BaCdSiSe4 (Ama2) was studied in an optimally tuned hybrid with spin-orbit coupling, where its computed electronic band gap equals 3.82 eV. CaCrO3 (Pnma) was studied in r2SCAN, where its E_form equals -2.68 eV per atom. The (0001) face of Fe3GaN (R-3m) was studied in r2SCAN, where its surface energy σ equals 1.65 J/m^2. Within r2SCAN, the (010) surface of CeRhZn2 (Cmcm) is found to have an electron work function of 2.81 eV.